Simulation summary

GGA-PBEsol run on hexagonal close-packed ruthenium, (0001) slab, 4.2 Å film finished: ⟨dNN⟩ = 2.508 Å, film thickness measured between the outermost atomic centers = 1.970 Å, shortest nearest-neighbor distance = 2.508 Å
r²SCAN run on GeSnO4 (Cmmm), (010) slab, 6.6 Å film finished: ⟨dNN⟩ = 1.919 Å, film thickness measured between the outermost atomic centers = 6.019 Å, shortest nearest-neighbor distance = 1.831 Å
r²SCAN+D3(BJ) run on Hf2ZrSSe5 (Cm), atomically thin sheet, 1 layer finished: ⟨dNN⟩ = 2.622 Å, thickness d from the bottommost to the topmost atom = 3.168 Å, lattice parameter along the a axis = 3.748 Å, lattice parameter b = 19.45 Å
GGA-PBEsol run on CaAgZn (C2/m), (001) slab, 5.3 Å film finished: ⟨dNN⟩ = 2.694 Å, film thickness measured between the outermost atomic centers = 3.223 Å, shortest nearest-neighbor distance = 2.521 Å
GGA-PBEsol run on NbSi2C3 (P3m1), (11-20) surface, 9.4 Å film finished: ⟨dNN⟩ = 1.878 Å, film thickness measured between the outermost atomic centers = 8.154 Å, shortest nearest-neighbor distance = 1.786 Å
GGA-PBEsol run on vanadium digermanide (VGe2) (P6_222), (0001) slab, 8.8 Å film finished: ⟨dNN⟩ = 2.526 Å, film thickness measured between the outermost atomic centers = 6.806 Å, shortest nearest-neighbor distance = 2.475 Å
GGA-PBEsol run on magnesium silver antimonide (MgAgSb) (F-43m), (110) slab, 6.9 Å film finished: ⟨dNN⟩ = 2.739 Å, film thickness measured between the outermost atomic centers = 4.989 Å, shortest nearest-neighbor distance = 2.647 Å
r²SCAN run on B11 ZrAg (P4/nmm), (001) surface, 6.5 Å film finished: ⟨dNN⟩ = 2.882 Å, film thickness measured between the outermost atomic centers = 4.557 Å, shortest nearest-neighbor distance = 2.853 Å
PBE+D3(BJ) run on arsenic triselenide (As2Se3) (C2/m), atomically thin sheet, 1 layer finished: ⟨dNN⟩ = 2.520 Å, thickness d from the bottommost to the topmost atom = 5.759 Å, lattice parameter along the a axis = 3.737 Å, lattice parameter b = 9.399 Å
GGA-PBEsol run on GeSiO4 (Pmn2_1), (100) slab, 5.6 Å film finished: ⟨dNN⟩ = 1.725 Å, film thickness measured between the outermost atomic centers = 5.941 Å, shortest nearest-neighbor distance = 1.680 Å
PBE+D3(BJ) run on As4S3Se3 (Cm), atomically thin sheet, 2 layers finished: ⟨dNN⟩ = 2.431 Å, thickness d from the bottommost to the topmost atom = 12.19 Å, average interlayer spacing = 6.515 Å
DFT-LDA run on WMoC2S2 (Cm), (010) slab, 3.7 Å film finished: ⟨dNN⟩ = 1.877 Å, film thickness measured between the outermost atomic centers = 4.055 Å, shortest nearest-neighbor distance = 1.376 Å
DFT-LDA run on awaruite (Ni3Fe), (111) slab, 6.0 Å film finished: ⟨dNN⟩ = 2.409 Å, film thickness measured between the outermost atomic centers = 3.940 Å, shortest nearest-neighbor distance = 2.404 Å
GGA-PBE run on AlGaN2 (P3m1), (11-20) slab, 4.8 Å film finished: ⟨dNN⟩ = 1.852 Å, film thickness measured between the outermost atomic centers = 3.275 Å, shortest nearest-neighbor distance = 1.807 Å
GGA-PBEsol run on In3Te2S, atomically thin sheet finished: ⟨dNN⟩ = 2.626 Å, thickness d from the bottommost to the topmost atom = 5.741 Å, lattice parameter along the a axis = 7.126 Å, avg. distance from Te to its 3 NNs = 2.824 Å, avg. distance from S to its 3 NNs = 2.527 Å
GGA-PBE run on BaCdSbF (P4/nmm), (100) slab, 9.3 Å film finished: ⟨dNN⟩ = 2.729 Å, film thickness measured between the outermost atomic centers = 7.287 Å
GGA-PBEsol run on lanthanum copper oxyselenide (LaCuOSe) (P4/nmm), (100) slab, 4.0 Å film finished: ⟨dNN⟩ = 2.327 Å, film thickness measured between the outermost atomic centers = 3.045 Å, shortest nearest-neighbor distance = 2.255 Å
GGA-PBE run on cubic aluminum antimonide, (110) slab, 8.8 Å film finished: ⟨dNN⟩ = 2.683 Å, film thickness measured between the outermost atomic centers = 7.188 Å, shortest nearest-neighbor distance = 2.671 Å
GGA-PBEsol run on BaTe3 (P-421m), (100) surface, 11.9 Å film finished: ⟨dNN⟩ = 3.122 Å, film thickness measured between the outermost atomic centers = 11.15 Å, shortest nearest-neighbor distance = 2.972 Å
GGA-PBE run on WGeSi (I4mm), (100) slab, 9.9 Å film finished: ⟨dNN⟩ = 2.610 Å, film thickness measured between the outermost atomic centers = 8.458 Å, shortest nearest-neighbor distance = 2.533 Å
GGA-PBEsol run on BaCdPF (P4/nmm), (100) slab, 6.4 Å film finished: ⟨dNN⟩ = 2.544 Å, film thickness measured between the outermost atomic centers = 4.583 Å, shortest nearest-neighbor distance = 2.468 Å
GGA-PBE run on α-cristobalite SiO2 (P41212), (100) surface, 5.1 Å film finished: ⟨dNN⟩ = 1.637 Å, film thickness measured between the outermost atomic centers = 2.133 Å, shortest nearest-neighbor distance = 1.623 Å
r²SCAN run on InAlP2 (R3m), (11-20) slab, 4.0 Å film finished: ⟨dNN⟩ = 2.365 Å, film thickness measured between the outermost atomic centers = 2.704 Å, shortest nearest-neighbor distance = 2.283 Å
GGA-PBE run on antifluorite diiridium phosphide, (111) slab, 6.5 Å film finished: ⟨dNN⟩ = 2.380 Å, film thickness measured between the outermost atomic centers = 4.589 Å, shortest nearest-neighbor distance = 2.378 Å
r²SCAN run on CdSiNSb (P3m1), (11-20) surface, 9.8 Å film finished: ⟨dNN⟩ = 2.030 Å, film thickness measured between the outermost atomic centers = 8.695 Å, shortest nearest-neighbor distance = 1.626 Å
GGA-PBEsol run on WMo2S4TeSe, atomically thin sheet finished: ⟨dNN⟩ = 2.435 Å, thickness d from the bottommost to the topmost atom = 3.690 Å, lattice parameter along the a axis = 3.224 Å, lattice parameter b = 16.61 Å, avg. distance from Se to its 3 NNs = 2.522 Å, avg. distance from Te to its 3 NNs = 2.705 Å
GGA-PBE run on Sc4InN5 (Immm), (010) slab, 4.6 Å film finished: ⟨dNN⟩ = 2.172 Å, film thickness measured between the outermost atomic centers = 2.455 Å, shortest nearest-neighbor distance = 2.116 Å
GGA-PBEsol run on Co2NiSi6 (P-3m1), (11-20) slab, 5.7 Å film finished: ⟨dNN⟩ = 2.282 Å, film thickness measured between the outermost atomic centers = 3.837 Å, shortest nearest-neighbor distance = 2.265 Å
GGA-PBEsol run on wurtzite magnesium selenide, (11-20) slab, 10.5 Å film finished: ⟨dNN⟩ = 2.527 Å, film thickness measured between the outermost atomic centers = 8.732 Å, shortest nearest-neighbor distance = 2.488 Å
GGA-PBE run on Ba4HgCdSn2 (R-3m), (10-10) surface, 3.5 Å film finished: ⟨dNN⟩ = 3.367 Å, film thickness measured between the outermost atomic centers = 2.893 Å, shortest nearest-neighbor distance = 3.248 Å
r²SCAN+D3(BJ) run on InGa5Te6 (Cm), sheet, 2 layers finished: ⟨dNN⟩ = 2.575 Å, thickness d from the bottommost to the topmost atom = 13.62 Å, average interlayer spacing = 8.578 Å
GGA-PBEsol run on RuNiAl2 (P4/mmm), (110) slab, 12.6 Å film finished: ⟨dNN⟩ = 2.493 Å, film thickness measured between the outermost atomic centers = 10.54 Å, shortest nearest-neighbor distance = 2.416 Å